DFT results

r2SCAN gives LaPtAg in Cmcm a colour CIELAB (L*) of 74, a colour CIELAB (a*) of -2, a colour CIELAB (b*) of 4 and a colour CIELAB (C*) of 5. r2SCAN+rVV10 predicts that KMgAsI6 in P312 has an electron effective mass of 1.20 electron masses. r2SCAN+rVV10 predicts that Rb2MnPo2S6 in P63/mcm has a band centre from the valence band top (filled shells, S 3p) of -2.50 eV. r2SCAN gives Y2RhZn2 in C2/c an interband ε2 (0.5 eV) of 84, an interband ε2 (0.75 eV) of 50, an interband ε2 (1 eV) of 38, an interband ε2 (1.25 eV) of 29, an interband ε2 (1.5 eV) of 23 and an interband ε2 (2 eV) of 15. r2SCAN+rVV10 predicts that Rb4Sb2S5 in Cm has a nearest neighbours (Sb–S) of 2.39 Å and a nearest neighbours (Rb–S) of 3.24 Å. r2SCAN predicts that Y2Rh3PtGe4 in P-4m2 has an electrons per atom (filled shells, Y 4d) of 2.0, a band centre from the Fermi level (filled shells, Y 4d) of -2.64 eV, an electrons per atom (filled shells, Rh 4d) of 8.4, a band centre from the Fermi level (filled shells, Rh 4d) of -2.96 eV, an electrons per atom (filled shells, Pt 5d) of 8.9 and a band centre from the Fermi level (filled shells, Pt 5d) of -4.16 eV. r2SCAN predicts that ZrCuAgZn in F-43m has a permittivity at 633 nm (ε1) of -1.1 and a permittivity at 633 nm (ε2) of 12. r2SCAN+rVV10 predicts that C15H10BrClO in P-1 has a distance to the next valence band of 0.11 eV.